Computed values

amorphous Al<sub>2</sub>O<sub>3</sub> with 7.2 OH/nm², reaction CoCp(CO)2 → Co(CO)2* + C5H5* (CoCp(CO)2 = dicarbonyl(cyclopentadienyl)cobalt), slab cell with a surface area of 1.11 nm² by r2SCAN+rVV10 (remark: one patch of a glass that a learned potential made; other bonds change too; the saddle covers only part of the step; the slab has a lower form) => net Bader charge of the reacting Al atom at the TS 2.56 e, net Bader charge of the reacting O atom at the TS -1.33 e, net Bader charge of the reacting Co atom at the TS 0.88 e
a regular Si-Si bond with added H near the interface of SiO2 on Si(001), 0.2 Å into the amorphous SiO2 from interface 2 by DFT-r2SCAN (remark: one site in one model; the passivant doesn't stay bonded at the defect; not checked against measurements) => E<sub>bind</sub> (isolated H atom reference, E<sub>F</sub> = E<sub>CBM</sub>(Si), > 0 if bound) 1.49 eV
the gas-phase reaction PbEt4 → PbHEt3 + C2H4 by CCSD(T)//PBE0-D3(BJ) (remark: not checked against measurements) => reaction enthalpy ΔH<sub>r</sub> at T = 298 K 99.9 kJ/mol
bare amorphous HfO2, reaction aniline → NHPh* + H* (by N-H scission), 1.19 nm² cell by r2SCAN+rVV10 (remark: not checked against measurements; one patch of a glass that a learned potential made) => energy change from isolated reactants to adsorbed products, surface annealed -2.03 eV
fcc Cu Σ9 (221)[1-10] symmetrical tilt grain boundary with F impurity, 1 solute atom per 0.77 nm² by DFT-r2SCAN (remark: only its sign was checked against measurements) => free-surface minus interface segregation energy per solute atom (Rice-Wang, negative = embrittling), with the solute at its as-cleaved surface site -1.45 eV, change in the Griffith work of interfacial separation due to the solute (solute left at the site where cleavage finds it) -0.30 J/m^2
bare (111) face of platinum, tetrakis(dimethylamido)hafnium adsorbed on a full inhibitor layer of butanethiol (bound by BuSH → C4H9S* + ½ H2; 5.4 per nm²), surface cell area 1.67 nm², p = 10 Pa by transition-state theory on r2SCAN+rVV10 (remark: not checked against measurements; with estimated vibrations) => log10 of the equilibrium fractional coverage by the intact molecule at 250 °C, ignoring reactions -10.1
amorphous TiO<sub>2</sub> with 4.1 OH/nm², tricarbonyl(trimethylenemethane)ruthenium adsorbed on a full inhibitor layer of bis(dimethylamino)dimethylsilane (bound by SiMe2(NMe2)2 + H* → SiC4H12N* + C2H7N; 2.0 per nm²), less one molecule per cell,, slab cell with a surface area of 1.46 nm² by transition-state theory on HSE06-D3(BJ)//r2SCAN+rVV10 (remark: not checked against measurements; one patch of a glass that a learned potential made; with estimated vibrations) => activation energy of non-dissociative desorption at 250 °C (Arrhenius) 0.77 eV, log10[k<sub>des</sub>,mol (s⁻¹)] at 150 °C 8.3, log10[k<sub>des</sub>,mol (s⁻¹)] at 250 °C 10.1, log10[k<sub>des</sub>,mol (s⁻¹)] at 350 °C 11.3
adsorption structure of SOCl<sub>2</sub> on bare, non-hydroxylated m-ZrO<sub>2</sub>(-111), molecularly adsorbed at 0.75 per nm² by r2SCAN+rVV10 (remark: at best metastable, as a reacted form is lower in r2SCAN+rVV10) => shortest bond length between an Cl atom of the adsorbate and an Zr atom of the surface 2.68 Å, shortest bond length between an O atom of the adsorbate and an Zr atom of the surface 2.25 Å, shortest bond length between an S atom of the adsorbate and an O atom of the surface 1.69 Å, largest change in S-Cl bond length on adsorption 0.309 Å, largest change in S-O bond length on adsorption 0.062 Å
the aqueous reaction HF + Ge(OH)(GeH3)3 → H2O + GeF(GeH3)3, undissociated molecules at 1 mol/L in pure water, no explicit solvent by ωB97M-V/C-PCM//B3LYP-D4 (remark: checked against only a few measurements) => Δ<sub>r</sub>G(25 °C) -28.9 kJ/mol
LiCu<sub>2</sub>P<sub>2</sub> [I4/mmm], cell and coordinates from the r²SCAN meta-GGA by HSE06 + Boltzmann transport with a constant mean free path (remark: the same calculation in r2SCAN missed its lab check) => apparent carrier conc. n<sub>Hall</sub> at 295 K (from magnitude of avg. R<sub>H</sub>) 2.70 ×10²² cm⁻³, μ<sub>H</sub>/λ at 295 K (mean free path λ in nm) 1.34 cm² V⁻¹ s⁻¹
the gas-phase abstraction ZrF4 + CH3 → ZrF3 + CH3F by ωB97M-V//ωB97X-D3(BJ) (remark: this method missed its lab check on activation energies) => enthalpy of the doublet transition state relative to the separated reactants at 298 K 201.2 kJ/mol
amorphous InGaZnO<sub>4</sub>, Zn atom (bonded to 4 O; to 5 O without the defect; 2.46 Å from the defect) at an O vacancy holding two H (charge +2; as one H on metal and a hydroxyl; the missing O was bonded to 1 In, 1 Ga and 1 Zn; nearest metals Ga at 1.8 Å, In at 2.4 Å, Zn at 2.5 Å, Zn at 3.0 Å and Ga at 3.6 Å) by HSE06 on r2SCAN geometries (remark: such values missed their lab check; a learned potential made the glass) => nuclear quadrupole coupling constant C_Q of ⁶⁷Zn 17.1 MHz
the gas-phase oxidative addition Ru(cymene) + H2O → RuH(cymene)(OH), cymene: p-cymene by transition-state theory with Eckart tunneling on PBE0-D3(BJ)//ωB97X-D3(BJ) (ωB97X-V for some structures) (remark: the same calculation in ωB97M-V missed its lab check on rates; needs a change of spin, so may be far slower; may be far slower at low pressure) => log10 of the high-pressure-limit rate constant (cm³ molecule⁻¹ s⁻¹) for the triplet pathway at 100 °C -17.5, log10 of the high-pressure-limit rate constant (cm³ molecule⁻¹ s⁻¹) for the triplet pathway at 200 °C -16.7, log10 of the high-pressure-limit rate constant (cm³ molecule⁻¹ s⁻¹) for the triplet pathway at 300 °C -16.1, log10 of the high-pressure-limit rate constant (cm³ molecule⁻¹ s⁻¹) for the triplet pathway at 400 °C -15.7
yttrium interstitial in amorphous TaN, starting positions at the largest voids, after relaxation, mean over sites by DFT-r2SCAN (remark: a learned potential made the glass) => Bader charge of Y at its equilibrium site 1.81 e, Bader volume of Y at rest 12.7 Å^3, Y magmom, relaxed site 0.0 μB, d<sub>min</sub>(Y–X) at rest, X = any neighbouring atom 2.26 Å
gaseous SiI(OMe)⁺, doublet, cation of: iodo(methoxo)silicon by ωB97X-D3(BJ) => r(Si-I) 2.348 Å, r(Si-O) 1.559 Å, ∠I–Si–O 119 degrees
interstitial H near the interface of amorphous ZrO2 on amorphous Al2O3, 2.2 Å into the amorphous Al2O3 from interface 1, bonded to 1 O at charge +1, bonded to 1 Al at charge -1 by DFT-HSE06 (remark: one site in one model; the H stays a proton, with its electrons on the stack's own atoms; this method missed its lab check) => isotropic 91Zr hyperfine parameter at the most spin-polarized atom in charge state 0 41.0 MHz
protonolysis reaction SiCl(CH<sub>3</sub>)<sub>3</sub>(g) + HCOOH(g) → SiCl(CH<sub>3</sub>)<sub>2</sub>(OCHO)(g) + CH<sub>4</sub>(g) by CCSD(T)//ωB97X-D3(BJ) => enthalpy change of the reaction at 298 K -99.4 kJ/mol
Ru grown pseudomorphically on Re(0001), 3 ML coverage by r2SCAN+rVV10 => surface work function 5.08 eV, shortest bond from the contact layer to a substrate Re atom 2.67 Å, Bader charge per atom in the first layer -0.10 e, absolute Hirshfeld spin moment per atom of the top layer 0.00 μB, ε<sub>d</sub> − E<sub>F</sub> (top layer) -1.56 eV
the gas-phase reaction SiH3(OMe) → SiH3 + OMe by a collision-limit estimate on CCSD(T)//PBE0-D3(BJ) (remark: not checked against measurements) => upper-bound log10 k(p→∞) at 200 °C, with k in s⁻¹ -32.8, upper-bound log10 k(p→∞) at 300 °C, with k in s⁻¹ -24.0, upper-bound log10 k(p→∞) at 400 °C, with k in s⁻¹ -17.7
H_i in a-Ga-Zn-O (Ga:Zn = 5:1), simulation cell of 174 atoms, sample ID 7 by DD-PBE0 (remark: a learned potential made the glass; not checked against measurements) => energy below the CB edge at which the formation energies of the most stable +1 site and the most stable -1 site cross (hydride only for charge -1) 0.19 eV, +1/-1 transition level depth below the conduction band edge, from the global-minimum site of each charge state 0.39 eV
dried amorphous SiO2, with strained, exposed Si and 1.4 free OH per nm², N atom (bonded to 2 H and C, and to Si of the surface) of intact adsorbed BuNH2, coverage 0.69 per nm² by r2SCAN ΔSCF on r2SCAN+rVV10 geometries (remark: its lab check passed, but had no case like this; one small patch, and a learned potential made the glass; the surface is metastable, as it has a lower form) => N 1s core ionization energy (relative to the vacuum level of the surface with no adsorbate, calibrated using one experimental peak) 407.47 eV
bcc Mo(111) roughened by a half-monolayer strip of its own atoms between two straight steps, steps about 11.6 Å apart, 103 Å² surface cell by LAK + Boltzmann transport (remark: the same calculation in r2SCAN missed its lab check) => drift-momentum loss fraction 1 − p on electron scattering (specular = 0) 0.829, direction-averaged (ρ − ρ<sub>bulk</sub>)·d per surface of a thick film 9.85 μΩ cm nm, per-surface coefficient of the 1/thickness term in thick-film resistivity along [10-1], parallel to the step edges 9.98 μΩ cm nm, thickness times the resistivity added by one surface of a thick film, for current crossing the steps along [1-21] 9.72 μΩ cm nm
niobium trialuminide [I4/mmm], Nb antisite on the Al site, Al 4d site, D0_22 structure by RPBE + defect scattering theory (remark: not checked against measurements; only the initial slope, as a whole at.% may add far less; may not be converged with the cell's size) => isotropic average of the dilute-limit defect resistivity per at.% 83.2 μΩ cm per at.%
ionizing collision of an electron with a free GeF(NH<sub>2</sub>)<sub>2</sub> molecule producing Ge(NH<sub>2</sub>)<sub>2</sub> + F⁺ + 2e by r2SCAN-D4//ωB97X-D3(BJ) (remark: not checked against measurements) => thermochemical threshold E<sub>th</sub>(0 K) 20.96 eV